Simulation summary

| Formula | Space group | System | Method | Density of states within about 0.4 eV of the Fermi level [states/eV per atom] |
|---|---|---|---|---|
| Zr3NbC2N2 | R-3m | neutral Zr vacancy (next to 3 C and 3 N), 32-atom cell | r²SCAN+SOC | 0.266 |
| MoWTa$_{2}$Se$_{8}$ | P3m1, #156 | S incorporated on the Se sublattice (S$_\text{Se}$) (site 1 of 8), 1 out of 24 | r²SCAN+SOC | 0.326 |